crystal  case  method  distance between W and its nearest neighbor O in the -1 charge state [Å]  distance of the W atom from the lattice site, charge -1 [Å]  distance between W and its nearest neighbor O in the -4 charge state [Å]  distance of the W atom from the lattice site, charge -4 [Å]
zircon (ZrSiO₄)  tungsten incorporated on the silicon sublattice (WSi)  DD-RSH-CAM  1.91  0.00  1.85  0.44